Compound, Case, Method, Remark, Highest occupied state of the slab's upper half relative to the vacuum level [eV], LUMO level of the upper half of the slab relative to vacuum [eV]
"4H-SiC(0001), with one H on each top Si atom, after adsorbing 2.0 HCl per nm²", surface unit cell of 0.98 nm², HSE06//r2SCAN+rVV10, "a rebuilt layer, which a real surface needn't reach; on the hexagonally stacked one of this polytype's two terraces; r2SCAN+rVV10 missed its lab check on level shifts", -7.03, -3.35
"a rearranged form of amorphous Al2O3 with OH, after adsorbing 0.9 HF per nm²", 1.11 nm² cell, HSE06//r2SCAN+rVV10, "a rebuilt layer, which a real surface needn't reach; one patch of a glass that a learned potential made", -6.77, -1.48
"initially bare InP(110), after adsorbing 6.1 HF per nm²", 1.47 nm² cell, HSE06//r2SCAN+rVV10, r2SCAN+rVV10 missed its lab check on level shifts, -6.14, -4.25
"hydroxylated rutile SnO2(110), with 4.7 terminal OH and 4.7 bridging OH per nm², after replacing 0.8 OH per nm² by Cl", surface unit cell of 1.29 nm², HSE06//r2SCAN+rVV10, sensitive to the slab's thickness, -8.43, -5.19
"partially F-substituted Si(100)-(2×1):Cl (one Cl per dimer atom, 3.4 Cl nm⁻² exchanged for F)", surface unit cell of 1.18 nm², HSE06//r2SCAN+rVV10, r2SCAN+rVV10 missed its lab check on level shifts, -6.77, -5.07
initially bare a-InGaZnO4 with 7.7 HCl adsorbed per nm², surface unit cell of 1.16 nm², r2SCAN+rVV10, "a rebuilt layer, which a real surface needn't reach; one patch of a glass that a learned potential made", -7.51, -4.35
"bare AlN(10-10) following fluorine adsorption, 2.2 × 10¹⁴ cm⁻² F added", surface unit cell of 0.93 nm², r2SCAN+rVV10, -, -6.98, -5.77
hydroxylated m-HfO2(001) (7.6 bridging OH nm⁻²) after exchange of 0.9 OH nm⁻² for Cl, surface unit cell of 1.05 nm², r2SCAN+rVV10, -, -7.13, -2.61
"N-adsorbed Ge(100) (θ = 9.4 N/nm², clean starting surface: p(2×2), buckled dimers)", surface unit cell of 1.28 nm², HSE06//r2SCAN+rVV10, "a rebuilt layer, which a real surface needn't reach; r2SCAN+rVV10 missed its lab check on level shifts", -4.90, -3.67
"(0001) face of α-quartz (SiO2), originally adsorbate-free and capped by Si-O-Si bridges, with 0.7 × 10¹⁴ O atoms/cm² each replaced by 2 Cl", surface unit cell of 1.44 nm², HSE06//r2SCAN+rVV10, -, -9.01, -1.35
"a rearranged form of fluorinated monoclinic ZrO2(-111), with F, after adsorbing 0.8 HF per nm²", 1.33 nm² cell, r2SCAN+rVV10, "a rebuilt layer, which a real surface needn't reach", -9.54, -4.49
"reconstructed bare β-Ga2O3(010) after substitution of Cl for O (2.9 O sites per nm², 2 Cl per site)", surface unit cell of 1.37 nm², HSE06//r2SCAN+rVV10, "a rebuilt layer, which a real surface needn't reach", -8.06, -3.78
"hydroxylated wurtzite ZnO(0001) with 5.6 bridging OH per nm², after replacing 1.8 OH per nm² by F", surface unit cell of 1.08 nm², r2SCAN+rVV10, the polar slab has an unscreened field, -5.05, -3.44
reconstructed hydroxylated (0001) surface of hexagonal La2O3 with 5.0 of its OH groups per nm² replaced by chlorine, surface unit cell of 1.20 nm², r2SCAN+rVV10, "a rebuilt layer, which a real surface needn't reach", -6.65, -2.63
"Si0.5Ge0.5(100), with OH on each dimer's Si and H on its Ge, on alternate sides of the row, after replacing 1.6 OH per nm² by F", 1.23 nm² cell, r2SCAN+rVV10, one random arrangement of the alloy; this method missed its lab check on level shifts, -5.17, -3.85
"(111) surface of cubic bixbyite In2O3, initially clean, following adsorption of 6.8 HF nm⁻²", surface unit cell of 1.78 nm², HSE06//r2SCAN+rVV10, "a rebuilt layer, which a real surface needn't reach", -7.78, -3.99